When a substitutional Nb atom in diamond-cubic Ge (Fd-3m) (1×10²⁰ cm⁻³ defects in the +1 charge state, Nb displaced on relaxation into an interstitial–vacancy-like pair, without phonon–carrier scattering) is calculated with PBEsol (partly with r²SCAN force constants) + T-matrix and Boltzmann transport (remark: the same calculation in r2SCAN missed its lab check on dopants that give free carriers; rough, as its electronic state depends on the k-points; the host's gap nearly or wholly closes in this functional; rough, as an atom is too loosely held to be harmonic; the force constants are rough; sensitive to a small gap between the defect's levels), the lattice thermal conductivity suppression (1 − κL/κL,0) at 300 K is 64 % and the Δ(1/κ) at 300 K is 36 m K/kW.